Computed values

Compound & Symmetry & Method & Hole effective mass (harmonic mean over directions) [m₀] & VRH shear modulus G [GPa] & Hill-averaged Young's modulus [GPa] & ν_VRH & v_L (polycrystal) [km s⁻¹] \\
\hline
SrAu2SiS3Se & P1, triclinic & r²SCAN & 0.567 & 8.24 & 22.37 & 0.357 & 2.545 \\